DFT results

compound  system  method  remark  activation barrier from the adsorbed reactant [eV]
RuCl2(CO)3* → RuCl(CO)3* + Cl* on Ru(0001) already carrying 13.8 × 10¹⁴ Al adatoms/cm²  1.02 nm² of surface per periodic cell  r2SCAN+rVV10//rev-vdW-DF2  the same calculation in rev-vdW-DF2 missed its lab check on clean surfaces' barriers; an adsorbed state may be short-lived; it may split as it lands  0.09
reaction Rh(acac)(cod)* → Rh(acac)* + cod* on Rh(211) precovered with 11.2 B per nm²  1.78 nm² cell, acac: acetylacetonate, cod: 1,5-cyclooctadiene  r2SCAN+rVV10//rev-vdW-DF2  the same calculation in rev-vdW-DF2 missed its lab check on clean surfaces' barriers; the surface itself rearranges; the barrier may be far too high, as the path may not begin at the reactant's lowest pose; DFT didn't follow the whole path; the slab's lower magnetic state isn't used  0.80